First-principles data

| Formula | Space group | Case | Method | Remark | Result |
|---|---|---|---|---|---|
| β-Ga2O3 | - | Mn substitutional on Ga (Mn_Ga), Ga site, CN = 6 (O), d_avg = 2.00 Å, M = 4 μB (q = 0), 5 μB (q = -1) | r²SCAN | - | ΔQ (0/-1) 2.11 amu^½ Å; largest atomic displacement between the 0 and -1 charge states 0.19 Å |
| hydroxylated monoclinic ZrO2(-111), with 4.5 bridging OH per nm² | - | reaction C6H6N* + H2 → aniline + H* at a full inhibitor layer of aniline (bound by aniline + OH* → C6H6N* + H2O; 2.3 per nm²), 1.33 nm² cell, gas at 10 Pa | transition-state theory on rev-vdW-DF2//r²SCAN+rVV10 | r2SCAN+rVV10 missed its lab check on layers' densities and losses; with estimated vibrations | log₁₀ of the net reaction rate per surface site (s⁻¹) at 150 °C, side reactions ignored -12.3; log₁₀ of the net reaction rate per surface site (s⁻¹) at 250 °C, side reactions ignored -8.5; log₁₀ of the net reaction rate per surface site (s⁻¹) at 350 °C, side reactions ignored -5.9; log₁₀ of the net reaction rate per surface site (s⁻¹) at 450 °C, side reactions ignored -4.2 |
| OH-terminated m-HfO2(-111) (terminal OH: 2.3 nm⁻², bridging OH: 2.3 nm⁻²) | - | In atom (bonded to 3 C, and to O of the surface) of intact adsorbed InMe3, 0.76 nm⁻² coverage | PBEsol ΔSCF on r²SCAN+rVV10 geometries | not checked against measurements | In 3d5/2 BE shift (ref. In with 3 C neighbors in InMe3 gas) -1.17 eV |
| an O vacancy in amorphous Ga-Zn oxide (Ga:Zn = 5:1) | - | mean over samples | DD-PBE0 | a learned potential made the glass; not checked against measurements | long-range migration barrier from the lowest-energy site, charge state +2 1.69 eV |
| amorphous oxide of In and Ga in the atomic ratio 1:1 | - | O atom (bonded to 1 In and 2 Ga; 3.42 Å from the defect) at an O vacancy (charge 0; the missing O was bonded to 4 In; nearest metals In at 1.7 Å, In at 2.1 Å, In at 2.5 Å, In at 2.6 Å and Ga at 3.8 Å) | LAK on r²SCAN geometries | such values missed their lab check; a learned potential made the glass; includes a lasting rearrangement of the glass | electric quadrupole coupling constant C_Q of the O-17 nucleus 4.51 MHz |
| cubic-phase TaN (100) surface, bare before adsorption, with 20.8 × 10¹⁴ O atoms/cm² adsorbed | - | simulation cell with a 0.77 nm² cross-section parallel to the surface | r²SCAN+rVV10 | a rebuilt layer, which a real surface needn't reach; r2SCAN+rVV10's magnetism here may be an artefact; the slab may be too thin; the starting surface has a lower form | average Bader atomic charge before the modification, for lifted surface Ta bonded to 1 of the added O 1.65 e; mean Bader charge of lifted surface Ta bonded to 1 O from the added atoms, after modification 2.53 e; d_avg of uncleaved tantalum–nitrogen back bonds before the surface is modified (surface Ta subsequently raised and coordinated by 1 added O) 2.232 Å; average length of the intact Ta–N back bonds after surface modification (lifted surface Ta bonded to 1 added O) 2.157 Å |
| TiN(100) (clean surface) | - | reaction RuO4 → RuO3* + O* at a full inhibitor layer of HCOOH (bound by HCOOH → CHO2* + ½ H2; 5.6 per nm²), less one molecule per cell,, in-plane cell area 1.78 nm², pressure of the gas 10 Pa | transition-state theory on optB88-vdW//r²SCAN+rVV10 | not checked against measurements; with estimated vibrations | Arrhenius activation energy Ea with the adsorbed state as initial state, T = 250 °C 0.54 eV; decadic logarithm of the rate coefficient in s⁻¹ for reaction out of the adsorbed state at 250 °C 8.0; decadic logarithm of the reverse reaction rate constant, k in s⁻¹, at 250 °C 11.5; log10(r_fwd / s⁻¹) per site at 250 °C, reverse reaction neglected 4.3 |
| subsurface interstitial H under the Mo(110) surface | - | the most weakly bound atom of an adsorbed layer of 10.7 H atoms/nm² (6 per cell), with the others left on the surface, most stable site 2.15 to 4.3 Å deep | BEEF-vdW on rescaled rev-vdW-DF2 geometries | the same calculation in rev-vdW-DF2 missed its lab check on pure metals | energy difference ΔE with respect to H at the surface adsorption site 1.25 eV |
| IrAl | Pm-3m | interstitial P, most stable site, P next to 2 Al and 4 Ir, P taken from P2 gas | r²SCAN | not checked against measurements; the real crystal is probably full of vacancies, unlike this ideal one; the small cell strains the interstitial, raising its energy | energy of solution ΔE_sol (ZPE not included) 6.02 eV; heat of solution with zero-point correction 6.08 eV |
| a 3-atom Bi cluster on Ti(0001) | - | lowest form found, unreacted with the surface | RPBE | the same calculation in r2SCAN+rVV10 missed its lab check; the slab's magnetism may be an artefact | energy gain per atom on clustering of isolated adatoms (positive if clustering is favorable) 0.04 eV; detachment energy of one atom to an isolated adatom 0.06 eV; Eb/n relative to isolated gas-phase atoms (positive = bound) 3.64 eV |
| free pair of neutral manganese atoms | - | lowest-energy state found, with respect to the isolated atoms | scalar-relativistic PBE0 | not checked against measurements | interaction potential at an internuclear distance of 1.8 Å 2.832 eV; interaction potential at an internuclear distance of 2 Å 1.679 eV; interaction potential at an internuclear distance of 2.2 Å 0.715 eV; interaction potential at an internuclear distance of 2.4 Å 0.218 eV |
| single Ir adatom at an A-type step on Ir(111) with Ta in every other edge site | - | - | GGA-PBEsol | the same calculation in r2SCAN+rVV10 missed its lab check on barriers; the added element's arrangement is assumed | diffusion barrier for hops on the terrace above the step 0.512 eV; step-edge diffusion barrier (hopping along the step's foot) 1.370 eV; activation energy for hopping down over the step edge, starting at the upper edge 0.642 eV; EES (hopping), descent saddle relative to terrace saddle -0.764 eV; step-descent barrier by exchange, from the upper step edge 0.548 eV; ΔEES for the exchange mechanism, ETS(descent) − ETS(terrace) -0.858 eV |